DFT results

crystal & space group & method & result \\
\hline
monoclinic uranium hafnium selenide UHf3Se8 & C2/m & r2SCAN+rVV10 & average U Bader charge 1.94 e; average Hf Bader charge 2.08 e; average Se Bader charge -1.02 e \\
orthorhombic Mn-Au-Al compound MnAu3Al2 & Cmmm & r2SCAN & average Mn Bader charge 0.94 e; average Au Bader charge -1.52 e; average Al Bader charge 1.81 e \\
orthorhombic Nd-Au-Sn compound Nd3Au6Sn5 & Pmmn & r2SCAN & average Nd Bader charge 1.59 e; average Au Bader charge -0.93 e; average Sn Bader charge 0.16 e \\
hexagonal hafnium germanide Hf5Ge4 & P6_3/mcm & r2SCAN & average Hf Bader charge 1.24 e; average Ge Bader charge -1.55 e \\
monoclinic Y-Au-Ga compound YAu6Ga & C2/m & r2SCAN & average Y Bader charge 1.85 e; average Au Bader charge -0.42 e; average Ga Bader charge 0.70 e \\
cubic CeCu6O8Br & Fm-3m & r2SCAN & average Ce Bader charge 2.40 e; average Cu Bader charge 1.17 e; average O Bader charge -1.09 e; average Br Bader charge -0.71 e \\
MnPuF6·3H2O & Cc & r2SCAN+U & average Mn Bader charge 1.68 e; average Pu Bader charge 2.81 e; average O Bader charge -1.26 e; average H Bader charge 0.64 e; average F Bader charge -0.76 e \\
monoclinic C8H16Br4S2Te & P2_1/c & r2SCAN+rVV10 & average C Bader charge -0.05 e; average H Bader charge 0.06 e; average Te Bader charge 1.34 e; average S Bader charge 0.02 e; average Br Bader charge -0.48 e \\
CsZn2CrBr8 & R-3 & r2SCAN+U+rVV10 & average Cs Bader charge 0.86 e; average Zn Bader charge 1.02 e; average Cr Bader charge 1.50 e; average Br Bader charge -0.55 e \\
triclinic strontium bismuth vanadium oxide Sr2Bi3V3O14 & P-1 & r2SCAN & average Sr Bader charge 1.68 e; average Bi Bader charge 2.01 e; average V Bader charge 2.24 e; average O Bader charge -1.15 e \\
tetragonal zinc iron iodide ZnFeI4 & I-4 & r2SCAN+U+rVV10 & average Zn Bader charge 0.81 e; average Fe Bader charge 1.03 e; average I Bader charge -0.46 e \\
orthorhombic holmium palladium germanide HoPd2Ge & Pnma & r2SCAN & average Ho Bader charge 1.68 e; average Pd Bader charge -0.76 e; average Ge Bader charge -0.15 e \\